Computed values

[r2SCAN meta-GGA] monoclinic HfO2 (P2_1/c), hafnium-site lead, net spin 0 μB at charge 0 and 1 μB at charge -1 (remark: one charge is never the lowest (negative U)): generalised configuration coordinate offset ΔQ between the 0 and -1 charge states = 1.71 amu^½ Å, maximum atomic displacement between charge states 0 and -1 = 0.14 Å